Calculated properties

* 4H-silicon carbide, complex formed by a boron dopant on a carbon site and an aluminum dopant on a silicon site, 4H polytype, charge +1, spin 1/2, on the hexagonal site of Si and the quasi-cubic site of C, about Cs symmetry, nucleus: Si with 3 C at 1.87 to 1.90 Å and 1 B at 1.93 Å, 1.93 Å from the atom with the most spin: HSE06 hybrid DFT (remark: this charge is never the stable one; probably depends on the cell's size; the isotropic part lacks core polarization) ²⁹Si a_iso 12.4 MHz, b(²⁹Si) (A∥ = a + 2b) 0.52 MHz